DFT results

We ran r2SCAN+rVV10 on a surface Ru atom (bonded to 9 Ru, and to Ti and Br of the adsorbate; level with the adsorbate-free surface's top heavy atom; one of 4 alike) beside intact adsorbed TiBr4 on bare Ru(0001) (coverage 0.99 per nm²) (remark: partly dissociated, with a bond stretched by over 18%) and found that its d_min(Ru–Ru) is 2.58 Å, its largest bonded Ru–Ru distance is 2.82 Å, its d(Ru–Ti_ads) is 2.39 Å and its d(Ru–Br_ads) is 2.63 Å.